Simulation summary

amorphous SiO2 surface with an OH density of 4.1 nm⁻², reaction O-H* + hexyne → O-(hexyne·H)* (hexyne = 3-hexyne), cell footprint 1.45 nm² | ωB97M-V//r2SCAN+rVV10 (remark: r2SCAN+rVV10 missed its lab check on barriers; one patch of a glass that a learned potential made; the slab has a lower form) | E_TS − E_IS, with the adsorbed state as initial state (IS): 1.88 eV | ΔE‡ relative to the separated reactants: 1.02 eV
monoclinic InGaZnO4 (P2/m), antisite zinc on the gallium sublattice, ordered cations, spin moment of 2 μB in the +1 charge state and 1 μB in the 0 charge state, with the +1 state in a metastable geometry | DFT-HSE06 (remark: from an extrapolated curve; such values missed their lab check) | Franck–Condon relaxation energy in charge state +1 after a vertical transition from charge state 0: 0.60 eV | Huang-Rhys parameter for charge state +1, from the relaxed geometry of charge state 0: 20
monoclinic HfO2 (P2_1/c), selenium substitutional on oxygen, at the O site with 4 Hf neighbors (average distance 2.20 Å), spin moment 1 μB in the +5 charge state and 0 μB in the +4 charge state | HISS (remark: it has rearranged away from the named sites; one charge is never the lowest (negative U); an unsure charge correction; the host also self-traps holes; such barriers missed their lab check, and real ones can be far lower) | classical activation energy for hole capture at charge +4, from the CC diagram: 0.09 eV | Marcus barrier for valence-band hole capture by the +4 charge state: 0.09 eV